Calculated properties

At the r2SCAN molecular dynamics level, the recoil ejection of SiF from the surface of Si(111), with one H on each top Si atom, then modified (H replaced by F: 7.8 per nm²) (kick along the outward normal to the group SiF as a whole, which has 3 Si-Si bonds to the surface and whose Si lies 1.61 Å below the highest atom, 1.15 nm² cell at 0 K, one trajectory after a recoil of 7.607 eV) shows a normal kinetic energy of SiF at 114.76 fs of 0.94 eV.